DFT results

Q: What does r²SCAN give for ordered Ta0.5Nb0.5W3 (P4/mmm) (+1% biaxial strain in the (001) plane)?
A: The atomic volume is 17 Å3/atom.

Task: estimate the OFR2 result for Sn3Se4 (C2/m) (-3% biaxial strain in the (001) plane).
Answer: computed Eg 0.0 eV

Task: estimate the PET-MAD-S 1.6 (machine-learned potential) result for SrMgAg5 (I-4m2) (remark: without LO-TO splitting).
Answer: top zone-centre optical mode 258 cm^-1

Q: What does HSE06+D3 give for C2H8Cl2N4Se2Zn (P-1)?
A: The atomic volume is 14 Å3/atom.

Q: What does HSEsol give for Y4FeZn3 (P4/mmm) (remark: doubtful: the cell isn't fully relaxed)?
A: The net magnetization is 0.2 μB per atom.

Q: What does r²SCAN give for Y8C2BiAs3 (Amm2) (on the lattice of Y8C2BiSb3)?
A: The mean distance to the closest neighbouring atom is 2.657 Å and the average nearest-neighbor distance at the 9-coordinate As site is 3.296 Å.

Q: What does r²SCAN give for hexagonal LiO (+1.5% uniaxial strain along [1-100])?
A: The photon energy at which the absorption coefficient reaches 10 μm⁻¹ is 4.859 eV, the reflectance at 589 nm is 7.844 %, the refractive index n (λ = 589 nm) is 1.778, the Im(ñ) at 589 nm is 0.000, the refractive index n (λ = 193 nm) is 1.516 and the Im(ñ) at 193 nm is 0.164.

Q: What does GGA-PBEsol give for Si2GeO6 (C2) (remark: without LO-TO splitting)?
A: The top zone-centre optical mode is 1098 cm^-1.

Q: What does PET-OMat-S (machine-learned potential) give for Ga6InN2As5 (Cm)?
A: The formation energy from the elements is -0.2 eV per atom.

Q: What does GGA-PBEsol give for V4Co5Sb5 (I-4) (-1% biaxial strain in the (100) plane)?
A: The atomic volume is 16 Å3/atom.

Task: estimate the OFR2 result for PdPtB (P2/m) (+1.5% biaxial strain in the (001) plane).
Answer: near-Fermi-level density of states (DOS, window half-width ≈ 0.2 eV) 0.285 states/eV per atom

Q: What does rev-vdW-DF2 give for As2SO2 (P1) (P1 order with 44% unlike pairs)?
A: The atomic volume is 20 Å3/atom.